Calculations on Ba₂BiScO₅ (I4mm) with DFT-r2SCAN yield a high-frequency dielectric constant ε_∞ (r2SCAN) of 4.80.

With DFT-r2SCAN, we obtain for lithium sodium carbonate (P-62m) a high-frequency dielectric constant ε_∞ (r2SCAN) of 2.25.